Simulation summary

Within r2SCAN, Ge_{Al} (next to 2 Al) in Y-Cu-Al compound Y₃CuAl₃ in P1̄, No. 2 (1 in 12) is found to have a substitution energy of -1.34 eV.
uranium oxyselenide (UOSe) in P4/nmm, No. 129 was studied in r2SCAN (remark: doubtful), where its density of states within about 0.2 eV of the Fermi energy equals 1.198 states/eV per atom and its spin polarization near E_F equals 99.98 %.